First-principles data

HSEsol predicts that Sn2SiGeO8 [Pmmm] (remark: doubtful: it includes the strain energy of another functional's geometry) has an energy of mixing ΔE_mix (reference states: SnGeO₄ and SnSiO₄, both in space group Pmmm) of -1.794 meV per atom.